First-principles data

HISS predicts that an As vacancy near the interface of HfO2 on In-terminated InAs(001) (1.9 Å into the InAs from interface 1, the upper cation-terminated (001) face of InAs against HfO2, at a site bonded to 4 In) (remark: one site in one model; not converged with the cell's size; the same calculation in HSE06 missed its lab check) has a Fermi level position above the InAs VBM where the stable charge state changes between +3 and +1 of 0.34 eV.